Calculated properties

* SiAs$_{4}$Se$_{8}$ (F-43m, No. 216), Se antisite on the As site: r²SCAN+rVV10 with HSE06 band edges charge-state transition level (0/+1) referenced to the VBM 0.61 eV, charge-state transition level (0/+1) under the CBM 0.42 eV, charge-state transition level (-1/0) referenced to the VBM 0.78 eV, charge-state transition level (-1/0) under the CBM 0.25 eV
* NbLaBa$_{2}$O$_{6}$ (C2/m, No. 12), H at an interstitial site: HSE charge-state transition level (-1/+1) referenced to the VBM 3.89 eV, charge-state transition level (-1/+1) under the CBM 0.69 eV
* ordered Mg$_{0.5}$Cd$_{0.25}$Zn$_{0.25}$Se (I-42m, No. 121), Zn vacancy: DD-RSH-CAM (remark: further charges may be stable) charge-state transition level (+2/+3) referenced to the VBM 0.21 eV, charge-state transition level (+2/+3) under the CBM 3.24 eV, charge-state transition level (0/+2) referenced to the VBM 1.07 eV, charge-state transition level (0/+2) under the CBM 2.38 eV, charge-state transition level (-1/0) referenced to the VBM 1.58 eV, charge-state transition level (-1/0) under the CBM 1.87 eV
* In3AlN4 (Cm), O on N's site, site 2a at 0.43 0 0.1: HSE charge-state transition level (0/+1) referenced to the VBM 1.40 eV, charge-state transition level (0/+1) under the CBM 0.01 eV
* ordered In$_{1.75}$Ga$_{0.25}$O$_{3}$ (C2/c, No. 15), In vacancy, Wyckoff site 4a, x = 0, y = 0, z = 0: r²SCAN with HSE06 band edges charge-state transition level (-3/-2) referenced to the VBM 1.89 eV, charge-state transition level (-3/-2) under the CBM 0.76 eV
* ordered BeGeAs$_{0.5}$P$_{1.5}$ (C2, No. 5), Sb-on-Ge substitution: r²SCAN with HSE06 band edges charge-state transition level (0/+1) referenced to the VBM 1.31 eV, charge-state transition level (0/+1) under the CBM 0.17 eV
* monoclinic ZrO$_{2}$ (P2$_{1}$/c, No. 14), complex formed by a N-on-O substitution and a F-on-O substitution: PBE0 (remark: F_O–N_O(+6) may not be converged; F_O–N_O(+5) may not be converged) charge-state transition level (+5/+6) referenced to the VBM 1.19 eV
* wurtzite AlN (P63mc), B on Al's site next to a vacancy of Al: HSE (remark: B_Al–v_Al can rearrange into a lower defect) charge-state transition level (-3/-2) referenced to the VBM 2.98 eV, charge-state transition level (-3/-2) under the CBM 2.61 eV
* alpha-Al$_{2}$O$_{3}$, Rh-on-Al substitution: DD-RSH-CAM (remark: further charges may be stable) charge-state transition level (0/+1) referenced to the VBM 2.54 eV, charge-state transition level (0/+1) under the CBM 7.52 eV, charge-state transition level (-1/0) referenced to the VBM 6.41 eV, charge-state transition level (-1/0) under the CBM 3.64 eV, charge-state transition level (-2/-1) referenced to the VBM 7.28 eV, charge-state transition level (-2/-1) under the CBM 2.77 eV
* Bi$_{2}$O$_{2}$Se (C2/c, No. 15), F-on-Se substitution: r²SCAN+rVV10 with HSE06 band edges charge-state transition level (0/+1) referenced to the VBM 1.61 eV, charge-state transition level (0/+1) under the CBM 0.00 eV
* 1T-HfSe$_{2}$ (P-3m1, No. 164), Sm-on-Hf substitution: r²SCAN+rVV10 with HSE06 band edges (remark: 4f levels left out) charge-state transition level (-1/0) referenced to the VBM 0.01 eV, charge-state transition level (-1/0) under the CBM 1.14 eV
* RbGaCr2O8 (C2/m), Mg on Ga's site: r²SCAN with HSE06 band edges (remark: further charges may be stable) charge-state transition level (-1/0) referenced to the VBM 1.08 eV, charge-state transition level (-1/0) under the CBM 2.69 eV
* HgCu$_{2}$GeSe$_{2}$S$_{2}$ (C2, No. 5), H at an interstitial site: HSE charge-state transition level (0/+1) referenced to the VBM 0.76 eV, charge-state transition level (0/+1) under the CBM 0.00 eV
* Ag$_{3}$K$_{3}$As$_{2}$ (R-3m, No. 166), Ag vacancy: r²SCAN+rVV10 with HSE06 band edges charge-state transition level (-1/0) referenced to the VBM 0.77 eV, charge-state transition level (-1/0) under the CBM 0.87 eV
* Zr$_{2}$HfCa$_{3}$N$_{6}$ (C2/m, No. 12), Pr-on-Ca substitution, Wyckoff site 2a, x = 0, y = 0, z = 0: HSE (remark: 4f levels left out) charge-state transition level (0/+1) referenced to the VBM 1.41 eV, charge-state transition level (0/+1) under the CBM 0.00 eV
* Rb$_{2}$CdSe$_{2}$O$_{6}$ (R-3m, No. 166), O interstitial: HSE (remark: further charges may be stable) charge-state transition level (-2/0) referenced to the VBM 4.18 eV, charge-state transition level (-2/0) under the CBM 1.27 eV